Computed values

| Compound | Space group | Case | Method | Remark | Result |
|---|---|---|---|---|---|
| RbGdS2 | R-3m | (11-20) surface, 4.1 Å film | DFT (PBEsol) | - | γ_surf 0.52 J/m² |
| Zn5Ta4 | #139 | Ag atom occupying a Zn lattice site (12-fold site), 20% Ag-doped | DFT (PBE) | - | unit cell dimension a 9.389 Å; lattice parameter c 3.422 Å; average distance from the impurity site to the 12 nearest atoms 2.951 Å; atomic volume change ΔΩ/Ω0 2.192 % |
| Hg3CdBr8 | #25 | - | PBE+D3(BJ) | - | me* 0.26 m0 |
| AlScO3 | #161 | - | DFT (PBE) | - | theoretical direct gap Eg,dir 4.814 eV |
| Li2SiO3 | #36 | (110) surface plane, 9.2 Å thick film | rigid-ion Morse (force field) | - | γ_surf 1.83 J/m² |
| WHfO5 | #6 | - | optB88-vdW | doubtful: the average over energy may be far from the value at the Fermi level itself, and can even change the other way | D(E) averaged from about 0.4 eV below to about 0.4 eV above EF 0.017 states/eV per atom |
| Al3In2As2Sb3 | #8 | - | HSE06@PBE | - | theoretical maximum gap around the Fermi energy 1.167 eV; theoretical E_gap (HOMO-LUMO) 1.167 eV |
| NaSbTe2 | #166 | (11-20) surface plane, 10.9 Å thick film | MS2 | - | ionization energy 4.56 eV |
| Al3Ag | #187 | (11-20) surface plane, 4.3 Å thick film | DFT-LDA | doubtful: it includes the strain energy of another functional's geometry | γ_surf 1.24 J/m² |
| CdHfO3 | Cm | neutral O vacancy (site 3 of 6), 30-atom cell | r2SCAN+D3(BJ) | doubtful | theoretical maximum gap around the Fermi energy 1.438 eV |
| Zr2CN | #123 | - | DFT (PBE) | - | cell volume per atom 12.6 A^3/atom |
| SnPbSeTe | #160 | (11-20) surface plane, 8.8 Å thick film | CHGNet 0.3.0 (machine-learned potential) | - | γ_surf 0.12 J/m² |
| GaInAsP | #156 | (11-20) surface plane, 4.1 Å thick film | r2SCAN+D4 | - | ionization energy 5.78 eV |
| Cs2GeI6 | #225 | (111) surface plane, 6.5 Å thick film | HSE06+D3(BJ) | - | theoretical direct gap Eg,dir 0.631 eV |
| B2NP | #160 | (11-20) surface plane, 8.7 Å thick film | DFT (PBEsol) | - | ionization energy 4.81 eV |
| AlInSc3N5 | #107 | (110) surface plane, 4.5 Å thick film | MS2 | - | E_vac − E_CBM 2.93 eV |
| NbPO5 | P4/nmm | - | HSE03 | - | theoretical maximum gap around the Fermi energy 4.490 eV; theoretical E_gap (HOMO-LUMO) 4.490 eV |
| TiZrO4 | #51 | (100) surface plane, 7.8 Å thick film | DFT (PBE) | - | E_vac − E_CBM 4.22 eV |
| Y2CO | #166 | (10-10) surface plane, 5.0 Å thick film | DFT (PBEsol) | - | γ_surf 2.03 J/m² |
| Zn2Cd3O5 | #166 | neutral antisite Cd on the Zn sublattice, 30-atom supercell | DFT (PBEsol) | - | avg. 1NN radial relaxation around the defect (+ outward, − inward) 0.121 Å; largest atomic shift in the host crystal 0.121 Å |
| NiPtCoFe | #99 | (110) surface plane, 7.3 Å thick film | DFT-LDA | - | average nearest-neighbor distance 2.383 Å; separation of the film's two opposite outermost atomic planes 5.629 Å; minimum interatomic distance 2.271 Å |
| Zn5SSe3Te | Imm2 | (010) surface, 6.0 Å film | DFT (PBEsol) | - | ionization energy 5.25 eV |
| Sn2TiS3Se3 | #156 | Ga atom occupying a Sn lattice site (site 2 of 2), site fraction 1/8 | PBE+D3(BJ) | - | unit cell dimension a 3.628 Å; lattice parameter c 17.71 Å; average distance from the impurity site to the 6 nearest atoms 2.555 Å; atomic volume change ΔΩ/Ω0 -1.379 % |
| TiHfO4 | #12 | - | DFT (PBE) | - | cell volume per atom 13.0 A^3/atom |